Simulation summary

compound, symmetry, theory, width of hyperbolic range [eV], mean interband ε2 from 800 to 2500 nm
NiPd₃Sn₂, No. 72, DFT (r2SCAN), 0.00, 52
YZrRh₂, No. 123, DFT (r2SCAN), 0.00, 27
Ca2Rh2In3Sn, Cm, DFT (r2SCAN), 0.00, 27
PrAu₂In₄, No. 62, DFT (r2SCAN), 0.00, 44
La₅AuIn₂, No. 55, DFT (r2SCAN), 0.00, 43
Yb₂Cu₂Al, No. 71, DFT (r2SCAN), 0.00, 54
ScCu₅Al₂, No. 123, DFT (r2SCAN), 0.00, 43
V₃CoNi₂, No. 123, DFT (r2SCAN), 0.00, 47
Y6Ni2Ag, Immm, DFT (r2SCAN), 0.00, 38
Li₄P₃, No. 62, DFT (r2SCAN), 1.06, 2.2
SnSbO₄, No. 109, DFT (r2SCAN), 0.21, 6.3
MgIn, No. 141, DFT (r2SCAN), 0.00, 56